Hf3Ti5N10 in C2/m; r2SCAN meta-GGA; magnetic moment 0.0 Bohr magnetons per atom
BiCdIn2O6 in R3; r2SCAN meta-GGA (remark: the magnetic order is undecided); magnetic moment 0.1 Bohr magnetons per atom
Mn2Ni8Ga3Al2Si in R-3m; r2SCAN meta-GGA (remark: the magnetic order is undecided); magnetic moment 0.6 Bohr magnetons per atom
Se5S in No. 5; r2SCAN+D4; magnetic moment 0.0 Bohr magnetons per atom